PdCu6Zn2 (C2/m)
functional: r²SCAN
density of states at the Fermi level: 0.28 per eV per atom

MgHf5 (P-62m, hexagonal)
functional: r²SCAN
density of states at the Fermi level: 0.66 per eV per atom

Cu2GeO3 (Imm2)
functional: r²SCAN
density of states at the Fermi level: 0.017 per eV per atom

Ca4CoSn8 (Pmm2)
functional: r²SCAN
density of states at the Fermi level: 0.50 per eV per atom